{"formula": "CH3CH2OH* → CH3CHOH* + H* on Mo(110) precovered with 10.7 CO/nm²", "case": "surface cell area 1.12 nm²", "xc": "harmonic transition-state theory on RPBE//rev-vdW-DF2", "remark": "includes a transfer of charge that depends on the cell, and is probably overstated", "log10 of the reverse reaction rate per site in s⁻¹ at unit coverages and 300 °C": -9.2}